First-principles data

According to DFT (r2SCAN), Zr3Zn3Ga (Imm2) has an elastic constant C44 of 79.0 GPa, an elastic constant C55 of 65.0 GPa and an elastic constant C66 of 92.0 GPa.
At the DFT (r2SCAN) level, Ca2CuTeO6 (No. 14) (remark: elastically unstable) shows an elastic constant C44 of 91.6 GPa, an elastic constant C55 of 74.7 GPa, an elastic constant C66 of -61.2 GPa, an elastic constant C15 of -11.0 GPa, an elastic constant C25 of 4.9 GPa and an elastic constant C35 of -15.3 GPa.
According to r²SCAN+rVV10, Cd3Tl2Sb3 (No. 12) has an elastic constant C46 of 4.5 GPa.
At the r²SCAN+U level, MgMn2Si4O12 (No. 5) shows an elastic constant C11 of 235 GPa, an elastic constant C12 of 97.6 GPa, an elastic constant C13 of 82.7 GPa, an elastic constant C22 of 213 GPa, an elastic constant C23 of 81.3 GPa and an elastic constant C33 of 274 GPa.
At the DFT (r2SCAN) level, BaPtZn (No. 194) shows an elastic constant C11 of 100 GPa, an elastic constant C12 of 63.9 GPa, an elastic constant C13 of 37.4 GPa, an elastic constant C33 of 69.2 GPa and an elastic constant C44 of 24.7 GPa.
According to DFT (r2SCAN), Rb2Al2O(BO3)2 (P21/c) has an elastic constant C46 of -9.1 GPa.
According to r²SCAN+rVV10, MnFeSe4 (No. 10) has an elastic constant C44 of 12.2 GPa, an elastic constant C55 of 12.8 GPa, an elastic constant C66 of 38.0 GPa, an elastic constant C15 of 7.6 GPa, an elastic constant C25 of -7.8 GPa and an elastic constant C35 of -0.3 GPa.
At the r²SCAN+U level, Sr3Fe2O5 (No. 71) shows an elastic constant C44 of 98.0 GPa, an elastic constant C55 of 45.0 GPa and an elastic constant C66 of 49.0 GPa.